Calculated properties

Formula & Symmetry & Case & Method & N(E) within ~0.2 eV of E$_F$ [states/eV per atom] & Strain energy E$_s$ [meV/atom] & avg. in-plane stress (+ = tension) [GPa] \\
\hline
Ni$_3$AlZn$_2$Ga & C2/m & -2.4% biaxial strain in the (010) plane & r²SCAN & 0.456 & 14.30 & -7.576 \\